DFT results

With HSE06, we obtain for ordered HfPtZn0.5Hg0.5 (space group #2) a density of states N(E) averaged over approximately EF ± 0.4 eV of 0.292 states/eV per atom.

With MACE-MPA-0 (machine-learned potential), we obtain for ordered HgS0.5Se0.25Te0.25 (space group #121) an average volume per atom of 30.5 A^3/atom.

Calculations on MoNi6Al (space group #123) with PBEsol (remark: without LO-TO splitting) yield an ω_max(Γ) of 326 cm⁻¹.

With SevenNet-0 (machine-learned potential), we obtain for ordered RbInSi0.5Ge1.5O6 (space group #1) a bulk modulus of 87 GPa.

With PET-OMat-S (machine-learned potential), we obtain for Zn2PdNi (space group #123) (remark: without LO-TO splitting) an ω_max(Γ) of 232 cm⁻¹.

Calculations on Zn2GeTe4 (space group I-42m) (-1.5% uniaxial strain along [100]) with HSE06 yield a unit-cell parameter c of 11.64 Å, a ρ of 5.440 g/cm^3, a mean distance to the closest neighbouring atom of 2.618 Å, a min. Zn–1NN distance of 2.660 Å, a maximum first-shell bond length around zinc of 2.661 Å and a mean transverse strain ε_trans of 0.423 %.

Calculations on ordered CsLiSe0.5Te0.5 (space group #99) with HSE06 yield a computed Eg (direct) of 3.189 eV.

With evGW@r2SCAN, we obtain for ordered AlP0.25As0.75 (space group #25) a computed Eg (direct) of 2.295 eV.